Relaxed structures from a DFT study of B on Al's site at the As core of the perfect 60° dislocation in AlAs (F-43m)

They can include metastable forms and reference structures, such as a clean host or a free molecule. Learned potentials proposed many of the starting structures, and made any amorphous part.

The defect in the dipole's cell (Al287As288B, charge +1, net moment 1 μB), relaxed in r2SCAN:
576
Lattice="18.933 -19.7561 -0.9002 22.6942 19.7561 0.4501 0 0 16.0645" pbc="T T T"
As 24.82 -0.436 -0.267
As 23.021 -3.709 -0.014
Al 18.335 -2.872 -0.021
Al 25.331 -2.869 -0.011
As 20.883 -6.992 0.15
Al 23.194 -6.174 0.122
As 16.09 -3.745 0.078
As 30.359 -3.428 0.15
As 20.659 -16.87 0.212
Al 23.028 -16.034 0.208
As 23.201 -13.567 0.231
Al 25.562 -12.78 0.241
As 25.621 -10.286 0.214
Al 20.94 -9.456 0.215
Al 27.963 -9.444 0.25
As 27.974 -6.923 0.179
Al 16.27 -6.195 0.222
Al 30.313 -5.995 0.239
Al 16.134 -16.053 0.273
As 16.288 -13.597 0.332
Al 18.592 -12.748 0.266
As 18.634 -10.289 0.267
Al 14.072 -9.503 0.393
As 14.017 -7.076 0.403
Al 11.588 -3.169 0.352
Al 32.904 -2.762 0.449
As 11.779 -10.301 0.52
As 9.327 -3.959 0.525
Al 9.43 -6.371 0.583
As 40.478 -0.434 0.615
Al 35.972 0.438 0.649
As 7.129 -7.077 0.733
As 33.579 -0.363 0.708
Al 5.234 -2.85 0.85
As 36.52 2.858 0.788
Al 34.487 7.041 0.908
Al 8.153 0.282 1.021
Al 32.187 3.944 0.954
As 32.169 6.345 1.009
As 5.731 -0.421 1.07
Al 1.216 0.452 1.057
As 8.853 2.704 1.097
As 29.924 3.114 1.07
Al 29.839 10.269 1.108
As 11.326 6.015 1.236
Al 27.579 7.078 1.177
As 13.675 9.456 1.242
As 27.539 9.5 1.203
Al 11.349 3.479 1.271
As 25.326 6.186 1.299
Al 13.665 6.937 1.302
As 20.689 9.452 1.329
Al 16.025 10.279 1.31
Al 22.998 10.295 1.299
As 16.095 12.766 1.312
As 23.063 12.755 1.328
Al 25.37 13.614 1.283
As 25.594 16.066 1.344
As 16.252 2.847 1.433
Al 25.458 3.741 1.359
As 18.415 6.156 1.369
Al 20.726 6.989 1.358
Al 18.457 13.572 1.352
As 18.666 16.037 1.413
Al 21.045 16.886 1.418
As 14.38 -0.515 1.537
As 23.216 2.858 1.459
Al 18.566 3.691 1.457
Al 16.648 0.396 1.623
As 21.356 -0.44 1.718
As 28.264 -0.369 1.729
Al 23.621 0.421 1.702
As 19.513 -3.713 2.009
As 26.621 -3.657 2.04
Al 14.878 -2.921 2.04
Al 21.796 -2.88 1.966
Al 30.253 0.917 2.005
As 24.403 -6.981 2.145
Al 28.967 -2.767 2.091
Al 19.547 -16.033 2.23
Al 22.051 -12.741 2.241
As 22.107 -10.273 2.225
Al 24.438 -9.461 2.214
As 17.422 -7.01 2.232
Al 19.705 -6.17 2.151
Al 26.731 -6.139 2.166
As 17.217 -16.901 2.269
As 19.723 -13.573 2.268
As 29.125 -10.326 2.274
Al 17.491 -9.462 2.281
As 31.486 -6.889 2.274
Al 15.191 -12.745 2.355
As 15.205 -10.306 2.39
Al 12.853 -6.277 2.414
Al 33.87 -6.136 2.415
As 12.687 -3.853 2.393
Al 10.617 -9.507 2.533
As 34.041 -3.654 2.465
Al 36.48 -2.865 2.526
As 10.576 -7.09 2.586
As 37.028 -0.438 2.647
Al 39.404 0.424 2.632
Al 8.452 -3.125 2.715
Al 6.053 -6.22 2.764
Al 32.656 0.695 2.756
Al 35.517 3.787 2.816
As 6.142 -3.784 2.861
As 33.225 3.064 2.936
As 35.589 6.215 2.898
As 9.054 -0.756 3.021
Al 31.031 7.108 3.038
As 2.309 -0.408 3.051
Al 4.683 0.445 3.093
As 5.242 2.871 3.108
Al 7.678 3.6 3.12
Al 28.775 3.906 3.105
As 7.791 6.098 3.146
As 30.994 9.517 3.098
As 28.739 6.315 3.168
Al 10.156 6.905 3.227
Al 12.511 10.334 3.233
Al 26.413 10.315 3.228
As 12.669 2.746 3.302
As 14.889 6.139 3.329
Al 24.175 7.01 3.312
As 17.2 9.452 3.324
As 24.128 9.461 3.3
Al 19.532 10.276 3.338
As 26.444 12.754 3.28
Al 21.938 13.584 3.346
As 26.607 2.905 3.369
Al 14.999 3.658 3.404
As 21.891 6.16 3.37
Al 17.222 6.976 3.366
As 19.605 12.743 3.355
As 22.164 16.043 3.406
Al 24.511 16.914 3.376
Al 13.159 0.294 3.479
As 19.766 2.859 3.487
Al 22.049 3.704 3.455
As 17.866 -0.438 3.679
As 24.819 -0.436 3.75
Al 20.144 0.412 3.683
Al 27.045 0.492 3.692
As 23.019 -3.709 4.004
Al 18.306 -2.873 3.984
Al 25.329 -2.869 4.005
Al 23.192 -6.175 4.139
As 16.054 -3.739 4.077
As 20.667 -16.875 4.225
Al 23.039 -16.039 4.221
As 23.205 -13.571 4.245
As 25.625 -10.292 4.228
Al 20.939 -9.455 4.231
As 20.881 -6.991 4.167
As 27.975 -6.923 4.196
Al 16.255 -6.186 4.234
As 30.36 -3.428 4.166
Al 16.134 -16.051 4.29
Al 25.568 -12.788 4.252
Al 18.591 -12.746 4.283
As 18.632 -10.287 4.285
Al 27.965 -9.445 4.266
Al 30.313 -5.995 4.256
As 11.131 -0.636 4.337
As 16.288 -13.596 4.35
Al 14.062 -9.486 4.405
As 13.996 -7.056 4.411
Al 11.607 -3.02 4.444
As 11.766 -10.279 4.526
Al 32.906 -2.762 4.466
Al 9.453 -6.37 4.645
As 40.489 -0.437 4.627
As 9.428 -3.984 4.734
As 33.578 -0.362 4.725
Al 35.97 0.439 4.666
As 7.138 -7.062 4.751
As 36.519 2.862 4.807
Al 5.182 -2.843 4.897
Al 34.481 7.059 4.919
Al 8.235 0.323 5.043
Al 32.187 3.948 4.97
As 32.168 6.349 5.025
As 5.784 -0.434 5.083
Al 1.231 0.444 5.068
As 8.866 2.746 5.135
As 29.925 3.116 5.085
Al 29.841 10.282 5.127
Al 27.58 7.079 5.194
As 27.541 9.502 5.22
Al 11.36 3.475 5.275
As 11.334 6.016 5.25
As 25.327 6.186 5.315
Al 13.666 6.941 5.317
As 13.678 9.46 5.259
As 20.686 9.451 5.346
Al 16.027 10.281 5.326
Al 22.993 10.292 5.317
As 16.098 12.768 5.328
As 23.054 12.751 5.347
Al 25.359 13.609 5.305
As 16.251 2.851 5.448
Al 25.457 3.74 5.375
As 18.414 6.158 5.385
Al 20.724 6.988 5.375
Al 18.46 13.572 5.367
As 18.675 16.037 5.425
As 25.555 16.063 5.383
Al 21.057 16.884 5.426
As 23.215 2.857 5.476
Al 18.563 3.692 5.473
As 14.416 -0.515 5.57
As 21.348 -0.44 5.731
As 28.265 -0.369 5.744
Al 16.663 0.402 5.654
Al 23.615 0.419 5.716
As 19.495 -3.71 6.018
Al 21.783 -2.88 5.978
Al 30.254 0.919 6.021
As 26.621 -3.657 6.055
Al 14.901 -2.913 6.082
Al 28.967 -2.766 6.106
Al 19.551 -16.036 6.241
As 22.109 -10.274 6.239
Al 24.441 -9.466 6.229
As 17.411 -7.004 6.244
As 24.405 -6.985 6.159
Al 19.696 -6.167 6.164
Al 26.731 -6.139 6.182
As 17.221 -16.905 6.281
As 19.726 -13.575 6.281
Al 22.054 -12.742 6.254
As 29.127 -10.326 6.291
Al 17.484 -9.456 6.295
As 31.488 -6.888 6.291
Al 15.186 -12.736 6.369
As 15.196 -10.296 6.401
Al 12.854 -6.265 6.44
Al 33.873 -6.136 6.431
As 12.721 -3.845 6.437
As 34.046 -3.654 6.48
Al 36.488 -2.867 6.54
Al 10.624 -9.522 6.567
As 10.591 -7.116 6.635
Al 39.406 0.42 6.642
As 37.031 -0.44 6.659
Al 6.051 -6.221 6.782
Al 8.447 -3.11 6.827
Al 32.657 0.698 6.772
Al 35.514 3.799 6.83
As 6.139 -3.787 6.885
As 35.582 6.23 6.912
As 33.225 3.068 6.951
As 9.028 -0.737 7.098
As 2.319 -0.411 7.067
Al 4.704 0.435 7.09
As 5.247 2.868 7.124
Al 7.679 3.616 7.146
Al 28.775 3.905 7.122
Al 31.029 7.109 7.054
As 30.994 9.517 7.115
As 7.792 6.109 7.169
As 28.738 6.314 7.185
Al 10.162 6.904 7.24
Al 12.512 10.336 7.249
Al 26.412 10.314 7.244
As 12.665 2.741 7.315
As 14.887 6.136 7.345
Al 24.175 7.009 7.329
As 17.198 9.45 7.341
As 24.127 9.46 7.317
As 26.443 12.752 7.298
As 26.607 2.904 7.385
Al 14.994 3.653 7.419
As 21.891 6.16 7.386
Al 17.22 6.974 7.382
Al 19.529 10.274 7.356
As 19.601 12.741 7.373
Al 21.932 13.582 7.365
As 22.148 16.041 7.431
Al 24.486 16.916 7.408
Al 13.134 0.284 7.48
As 19.766 2.86 7.503
Al 22.048 3.704 7.472
As 17.876 -0.438 7.706
Al 20.15 0.414 7.705
Al 27.044 0.491 7.706
As 24.818 -0.436 7.764
As 23.017 -3.709 8.013
Al 18.314 -2.872 8.011
Al 25.328 -2.869 8.018
As 16.064 -3.738 8.118
As 20.666 -16.876 8.241
Al 23.038 -16.038 8.232
As 25.625 -10.293 8.248
Al 20.939 -9.455 8.243
As 20.88 -6.991 8.177
As 27.975 -6.924 8.212
Al 23.191 -6.174 8.15
As 30.361 -3.428 8.182
Al 16.135 -16.053 8.299
As 23.205 -13.57 8.261
Al 25.568 -12.789 8.275
Al 18.592 -12.747 8.294
As 18.632 -10.287 8.294
Al 27.965 -9.446 8.283
Al 16.257 -6.184 8.257
Al 30.313 -5.995 8.271
As 16.289 -13.598 8.357
Al 14.061 -9.483 8.425
As 13.998 -7.054 8.434
As 11.119 -0.637 8.383
Al 11.607 -3.019 8.474
Al 32.906 -2.762 8.479
As 11.767 -10.277 8.565
As 40.484 -0.437 8.641
Al 9.455 -6.362 8.678
As 33.58 -0.363 8.738
Al 35.973 0.438 8.677
As 7.141 -7.061 8.768
As 9.429 -3.978 8.84
As 36.52 2.86 8.814
Al 5.177 -2.843 8.916
Al 34.481 7.061 8.944
Al 32.187 3.949 8.987
As 32.168 6.35 9.042
As 5.763 -0.431 9.112
Al 8.203 0.335 9.103
Al 1.223 0.445 9.074
As 29.925 3.118 9.103
Al 29.842 10.283 9.144
As 8.858 2.75 9.166
Al 27.581 7.08 9.211
As 27.542 9.503 9.236
Al 11.355 3.467 9.287
As 11.333 6.011 9.268
As 25.328 6.187 9.332
Al 13.665 6.939 9.332
As 13.677 9.458 9.275
Al 16.026 10.28 9.343
Al 22.992 10.291 9.333
As 16.097 12.767 9.345
Al 25.359 13.608 9.322
Al 25.458 3.741 9.391
As 18.412 6.155 9.401
Al 20.723 6.987 9.391
As 20.685 9.45 9.363
As 23.053 12.751 9.365
Al 18.459 13.571 9.386
As 18.674 16.036 9.447
As 25.551 16.063 9.405
As 16.247 2.846 9.464
As 23.216 2.858 9.492
Al 18.56 3.689 9.489
Al 21.056 16.883 9.454
As 14.402 -0.521 9.592
As 21.355 -0.439 9.749
Al 16.654 0.395 9.671
Al 23.62 0.421 9.734
As 28.264 -0.368 9.76
As 19.514 -3.713 10.033
Al 21.797 -2.879 9.994
Al 30.254 0.919 10.034
As 26.62 -3.656 10.069
Al 14.886 -2.914 10.115
Al 28.967 -2.766 10.121
Al 24.438 -9.461 10.244
As 24.403 -6.981 10.174
Al 19.705 -6.17 10.179
Al 26.731 -6.138 10.196
As 17.218 -16.902 10.296
Al 19.548 -16.034 10.254
As 19.723 -13.573 10.295
Al 22.051 -12.741 10.268
As 22.106 -10.273 10.253
As 29.125 -10.33 10.308
Al 17.492 -9.462 10.309
As 17.422 -7.01 10.258
As 31.486 -6.89 10.307
Al 15.193 -12.748 10.38
As 15.208 -10.31 10.407
Al 33.87 -6.137 10.447
Al 12.849 -6.265 10.461
As 12.697 -3.846 10.484
As 34.041 -3.655 10.496
Al 10.618 -9.497 10.6
Al 36.48 -2.865 10.556
As 10.576 -7.081 10.69
As 37.03 -0.438 10.674
Al 39.405 0.423 10.657
Al 6.053 -6.221 10.799
Al 32.657 0.695 10.785
Al 35.518 3.785 10.843
As 6.135 -3.786 10.904
Al 8.442 -3.114 10.938
As 35.59 6.213 10.922
As 33.226 3.064 10.966
As 2.289 -0.408 11.083
Al 4.652 0.451 11.089
As 5.236 2.872 11.141
Al 28.776 3.908 11.139
Al 31.032 7.11 11.071
As 30.996 9.52 11.132
As 9.03 -0.739 11.15
Al 7.673 3.599 11.178
As 7.79 6.097 11.194
As 28.74 6.317 11.202
As 12.659 2.739 11.338
Al 10.158 6.898 11.256
Al 24.176 7.011 11.345
As 24.129 9.461 11.333
Al 12.51 10.333 11.265
Al 26.414 10.315 11.26
As 26.445 12.753 11.315
As 26.608 2.906 11.402
Al 14.994 3.651 11.435
As 14.886 6.134 11.361
As 21.892 6.161 11.402
Al 17.22 6.973 11.398
As 17.198 9.45 11.358
Al 19.53 10.274 11.373
As 19.604 12.742 11.391
Al 21.936 13.583 11.385
Al 24.509 16.911 11.442
Al 13.159 0.296 11.518
As 19.767 2.86 11.518
Al 22.049 3.705 11.487
As 22.162 16.042 11.457
As 17.88 -0.44 11.719
Al 20.154 0.415 11.721
Al 27.047 0.493 11.723
As 24.821 -0.434 11.781
As 23.021 -3.708 12.032
Al 18.334 -2.873 12.021
Al 25.331 -2.868 12.036
As 16.091 -3.747 12.118
Al 23.028 -16.034 12.249
As 20.883 -6.991 12.196
As 27.974 -6.923 12.227
Al 23.193 -6.173 12.168
As 30.359 -3.428 12.198
As 20.659 -16.87 12.257
Al 16.135 -16.053 12.318
As 23.201 -13.567 12.277
Al 25.562 -12.78 12.287
Al 18.592 -12.748 12.311
As 18.634 -10.289 12.312
As 25.621 -10.286 12.262
Al 20.94 -9.455 12.261
Al 27.963 -9.445 12.297
Al 16.27 -6.195 12.269
Al 30.312 -5.995 12.287
As 16.289 -13.598 12.377
Al 14.075 -9.51 12.431
As 14.02 -7.085 12.427
As 11.138 -0.668 12.416
Al 11.559 -3.062 12.537
Al 32.904 -2.762 12.496
As 11.782 -10.306 12.561
Al 9.434 -6.305 12.739
As 40.477 -0.434 12.66
Al 35.972 0.437 12.695
As 7.143 -7.062 12.784
As 33.579 -0.363 12.755
As 36.521 2.858 12.834
Al 34.487 7.038 12.95
Al 5.227 -2.852 12.958
Al 32.187 3.943 13.001
As 9.327 -3.902 13.058
As 5.687 -0.419 13.112
Al 8.094 0.283 13.117
Al 1.214 0.452 13.098
As 29.925 3.113 13.117
As 32.169 6.343 13.056
As 8.839 2.692 13.205
Al 27.582 7.084 13.228
Al 29.847 10.281 13.161
Al 11.338 3.455 13.306
As 11.325 6.001 13.285
As 25.329 6.189 13.348
Al 13.661 6.932 13.347
As 13.674 9.453 13.291
As 27.545 9.508 13.253
Al 25.368 13.611 13.342
Al 25.459 3.743 13.408
As 18.414 6.157 13.418
Al 20.726 6.989 13.408
As 20.689 9.452 13.38
Al 16.023 10.277 13.358
Al 22.997 10.295 13.35
As 16.094 12.765 13.36
As 23.061 12.754 13.384
Al 18.456 13.571 13.4
As 25.591 16.063 13.446
As 16.252 2.848 13.48
As 23.217 2.86 13.507
Al 18.566 3.692 13.505
As 18.666 16.037 13.46
Al 21.045 16.886 13.465
As 14.418 -0.519 13.616
Al 16.674 0.401 13.687
As 21.357 -0.439 13.766
As 28.265 -0.369 13.777
Al 23.622 0.422 13.75
Al 21.798 -2.879 14.013
As 19.515 -3.713 14.054
As 26.621 -3.657 14.087
Al 14.939 -2.917 14.111
Al 28.967 -2.767 14.138
Al 30.254 0.916 14.052
As 24.403 -6.98 14.192
Al 19.707 -6.17 14.198
Al 26.731 -6.139 14.213
As 17.217 -16.901 14.315
Al 19.546 -16.033 14.275
As 19.723 -13.573 14.314
Al 22.051 -12.741 14.287
As 22.106 -10.273 14.272
As 29.124 -10.328 14.323
Al 17.492 -9.464 14.327
Al 24.438 -9.46 14.261
As 17.425 -7.012 14.278
As 31.485 -6.89 14.322
Al 15.192 -12.747 14.4
As 15.207 -10.308 14.432
As 12.786 -3.918 14.431
Al 12.881 -6.332 14.458
Al 33.869 -6.137 14.463
As 34.04 -3.655 14.512
Al 10.63 -9.555 14.59
Al 36.479 -2.865 14.573
As 10.61 -7.154 14.657
As 37.028 -0.439 14.693
Al 39.402 0.424 14.678
Al 6.104 -6.167 14.811
Al 32.658 0.695 14.803
As 6.391 -3.705 14.909
B 8.424 -3.163 14.889
Al 35.518 3.786 14.862
As 35.589 6.214 14.943
As 33.226 3.064 14.983
As 8.786 -1.032 15.084
As 2.284 -0.403 15.105
Al 4.649 0.457 15.13
Al 31.03 7.099 15.086
As 30.995 9.507 15.146
As 5.228 2.878 15.158
Al 7.66 3.622 15.18
Al 28.775 3.902 15.153
As 7.784 6.112 15.202
As 28.738 6.311 15.217
Al 10.154 6.902 15.271
As 24.145 9.477 15.349
Al 12.51 10.333 15.281
Al 26.432 10.341 15.276
As 26.486 12.79 15.329
As 12.658 2.762 15.361
As 26.607 2.903 15.417
As 14.885 6.136 15.377
As 21.898 6.168 15.418
Al 17.221 6.973 15.414
Al 24.182 7.021 15.36
As 17.198 9.45 15.374
Al 19.53 10.275 15.388
As 19.601 12.742 15.405
Al 21.932 13.583 15.398
Al 24.482 16.918 15.442
Al 13.185 0.353 15.525
As 19.771 2.864 15.535
Al 15.008 3.656 15.455
Al 22.053 3.71 15.503
As 22.145 16.043 15.464
As 17.885 -0.439 15.736
Al 20.159 0.417 15.737
Al 27.046 0.491 15.74
As 11.068 -0.848 15.892
